Computed values

surface reaction N(CH3)2(ads) + O(ads) → CH3NCH2(ads) + OH(ads) on Cu(111); rev-vdW-DF2 (remark: not checked against measurements); energy change of the surface reaction, each species adsorbed on its own -0.38 eV